* Y₅Zr₃N₈ [R3̄m, rhombohedral], neutral Y monovacancy (site 2 of 3), 32-atom simulation cell: r²SCAN+D3(BJ)-ATM electronic DOS in a window of about ±0.4 eV centered on the Fermi energy 0.131 states/eV per atom
* Pb₄CdS₃Se₂ [R3m, rhombohedral]: LDA directionally averaged hole effective mass (harmonic mean) 0.197 m₀
* FeB [I4₁/amd, tetragonal]: PBEsol net magnetic moment μ 0.66 μ_B/atom [expt.: FeB (Pnma): saturation moment per atom = 0.56 μB (extrapolated to 0 K)]
* NbMoCoAl₉ [P312, trigonal], Ag dopant on an Al site (site 3 of 4), 1/27 substitution: PBEsol energy of substitution 0.99 eV